transfer of a N(CH₃)₂ ligand from adsorbed Mo((CH₃)₃CN)2(N(CH₃)₂)2 to the Mo(321) surface, giving Mo((CH₃)₃CN)2(N(CH₃)₂)* + N(CH₃)₂*, with 7.8 O atoms per nm² already adsorbed, A = 1.67 nm² / harmonic transition-state theory on rev-vdW-DF2 (remark: this method missed its lab check on clean surfaces' barriers; the layer rearranges into a higher form than its reference, and a lower one may exist; may be too fast, as any rise to the separated fragments isn't counted) / log10 of the reaction probability per collision from the gas (300 °C, if the layer doesn't block it) 0.0
reaction AlH2(Me-amd)* → AlH2* + Me-amd* on Al-terminated RuAl(100), Me-amd: N,N'-dimethylacetamidinate / harmonic transition-state theory on RPBE//rev-vdW-DF2 (remark: the saddle is mainly another motion than the bond's breaking) / log10 of the reaction probability per collision from the gas (300 °C) -1.7
reaction SiH₂I₂* → SiHI₂* + H* on Si-terminated PtSi(011) (axes b < a < c) precovered with 17.7 Pt per nm², A = 1.58 nm² / harmonic transition-state theory on rev-vdW-DF2 (remark: this method missed its lab check on clean surfaces' barriers; the saddle is mainly another motion than the bond's breaking) / log10 of the reaction probability per collision from the gas (300 °C) 0.0
reaction Rh(EtCp)(cod)* → Rh(cod)* + (EtCp)* on Rh(111) precovered with 1.3 (EtCp) per nm², 1.57 nm² cell, cod: 1,5-cyclooctadiene / harmonic transition-state theory on rev-vdW-DF2 (remark: this method missed its lab check on clean surfaces' barriers; the path may rise further; any barrier to entering the layer is left out; only an estimate, as no saddle converged; may be too fast, as any rise to the separated fragments isn't counted) / log10 of the reaction probability per collision from the gas (300 °C, if the layer doesn't block it) -1.9
H loss from SiH₃CH₃* to give SiH₂CH₃* and H* on the Si-terminated (110) facet of Mo₃Si already carrying 11.1 C adatoms per nm², A = 1.35 nm² / harmonic transition-state theory on optB88-vdW//rev-vdW-DF2 (remark: the same calculation in rev-vdW-DF2 missed its lab check on clean surfaces' barriers; the layer has a lower arrangement that the search missed; the surface itself rearranges; counts from the reactant's rearranged layer; may include a further rebuilding of the surface; any barrier to entering the layer is left out) / log10 of the reaction probability per collision from the gas (300 °C, if the layer doesn't block it) -4.3
reaction Ru(cymene)(tmm)* → Ru(cyclo[C(CH(CH3)2)CHCHC(CH2)CHCH])(tmm)* + H* on Ru(0001) precovered with 1.9 tmm per nm², 1.59 nm² cell, cymene: p-cymene, tmm: trimethylenemethane / harmonic transition-state theory on RPBE//rev-vdW-DF2 (remark: the barrier may be too high, as the path starts above the reactants' lowest state; any barrier to entering the layer is left out; may be too fast, as any rise to the separated fragments isn't counted) / log10 of the reaction probability per collision from the gas (300 °C, if the layer doesn't block it) -35.3
dissociation of adsorbed SiCl₃N(C(CH₃)(NCH(CH₃)₂))(CH(CH₃)₂) into adsorbed iPr-amd and adsorbed SiCl₃ on the Ni/Si-terminated NiSi(010) surface (axes b < a < c), iPr-amd: N,N'-diisopropylacetamidinate / harmonic transition-state theory on RPBE//rev-vdW-DF2 (remark: the path may rise further; may include a sideways shift of the top layer, which this method favours; only an estimate, as no saddle converged) / log10 of the reaction probability per collision from the gas (300 °C) -27.3
reaction CH₃CH₂I* → C₂H₅* + I* on Ir(111) precovered with 1.9 hfac per nm², 1.61 nm² cell, hfac: hexafluoroacetylacetonate / harmonic transition-state theory on optB88-vdW//rev-vdW-DF2 (remark: the same calculation in rev-vdW-DF2 missed its lab check on clean surfaces' barriers; any barrier to entering the layer is left out; further bonds break past the saddle) / log10 of the reaction probability per collision from the gas (300 °C, if the layer doesn't block it) 0.0
the reaction Cu(hfac)2* → Cu(hfac)* + hfac* on Al/Cu-terminated θ-CuAl2(101), hfac: hexafluoroacetylacetonate / harmonic transition-state theory on rev-vdW-DF2 (remark: this method missed its lab check on barriers; the program warned about an electronic state; it probably has a faster way to split; no saddle was found on the path; further bonds break past the saddle) / log10 of the reaction probability per collision from the gas (300 °C) 0.0
the reaction CoCp(CO)2* → Co(CO)2* + (Cp)* on Co/Si-terminated CoSi(100) precovered with 6.4 Cl per nm², 1.56 nm² cell / harmonic transition-state theory on optB88-vdW//rev-vdW-DF2 (remark: the same calculation in rev-vdW-DF2 missed its lab check on clean surfaces' barriers; the surface itself rearranges; the layer rearranges into a higher form than its reference, and a lower one may exist; any barrier to entering the layer is left out; DFT didn't follow the whole path; may be too fast, as any rise to the separated fragments isn't counted) / log10 of the reaction probability per collision from the gas (300 °C, if the layer doesn't block it) -6.6
H loss from Si₃H₈* to form SiH₃SiH₂SiH₂* and H* on the Si-terminated (112) facet of tetragonal-phase WSi₂ already carrying 14.5 Si adatoms per nm², A = 1.24 nm² / harmonic transition-state theory on r2SCAN+rVV10//rev-vdW-DF2 (remark: the same calculation in rev-vdW-DF2 missed its lab check on clean surfaces' barriers; the barrier may be far too high, as the path may not begin at the reactant's lowest pose; the search may have missed a lower arrangement of the layer) / log10 of the reaction probability per collision from the gas (300 °C) -3.5
surface reaction Ni(CH₂CHCH₂)₂* → Ni(CH₂CHCH₂)(CH₂CHCH)* + H* on the (100) face of δ-Ni₂Si (lattice axes ordered b < a < c) with Ni termination and 22.9 preadsorbed Ni per nm², A = 1.05 nm² / harmonic transition-state theory on optB88-vdW//rev-vdW-DF2 (remark: the same calculation in rev-vdW-DF2 missed its lab check on clean surfaces' barriers; the program warned about an electronic state; may be too fast, as any rise to the separated fragments isn't counted) / log10 of the reaction probability per collision from the gas (300 °C) 0.0
reaction SiH3N(CH3)2* → N(CH3)2* + SiH3* on Si-terminated MnP-type RhSi(011) (axes b < a < c) precovered with 10.1 F per nm², A = 1.58 nm² / harmonic transition-state theory on rev-vdW-DF2 (remark: this method missed its lab check on clean surfaces' barriers; the layer has a lower arrangement that the search missed; the barrier may be far too high, as the path may not begin at the reactant's lowest pose; the surface itself rearranges; counts from the reactant's rearranged layer; the top may be too high, as its layer is in a higher form than the reactant's; may include a further rebuilding of the surface; any barrier to entering the layer is left out; only an estimate, as no saddle converged; may be too fast, as any rise to the separated fragments isn't counted; further bonds break past the saddle) / log10 of the reaction probability per collision from the gas (300 °C, if the layer doesn't block it) -0.6
SiH₃N(CH₃)₂(a) → N(CH₃)₂(a) + SiH₃(a) on Si-terminated CoSi₂(111) with 1.8 adsorbed PF₃ per nm², A = 1.12 nm² / harmonic transition-state theory on rev-vdW-DF2 (remark: this method missed its lab check on clean surfaces' barriers; a lower path may have been missed; any barrier to entering the layer is left out; may be too fast, as any rise to the separated fragments isn't counted) / log10 of the reaction probability per collision from the gas (300 °C, if the layer doesn't block it) -2.1
reaction Ti(CH3)2Cp2* → Ti(CH3)2(Cp)* + (Cp)* on Si-terminated C54-TiSi2(111) precovered with 5.5 I per nm², A = 1.82 nm² / harmonic transition-state theory on r2SCAN+rVV10//rev-vdW-DF2 (remark: the same calculation in rev-vdW-DF2 missed its lab check on clean surfaces' barriers; DFT didn't follow the whole path; may be too fast, as any rise to the separated fragments isn't counted) / log10 of the reaction probability per collision from the gas (300 °C, if the layer doesn't block it) -11.6
the reaction Ni(iPr-amd)2* → Ni(iPr-amd)* + iPr-amd* on Al/Ni-terminated NiAl(110) precovered with 1.8 CH3CH(CH2)CH3 per nm², 1.64 nm² cell, iPr-amd: N,N'-diisopropylacetamidinate / harmonic transition-state theory on optB88-vdW//rev-vdW-DF2 (remark: the same calculation in rev-vdW-DF2 missed its lab check on clean surfaces' barriers; the barrier may be far too high, as the path may not begin at the reactant's lowest pose; the surface itself rearranges; the layer rearranges into a higher form than its reference, and a lower one may exist; any barrier to entering the layer is left out; may be too fast, as any rise to the separated fragments isn't counted) / log10 of the reaction probability per collision from the gas (300 °C, if the layer doesn't block it) -4.1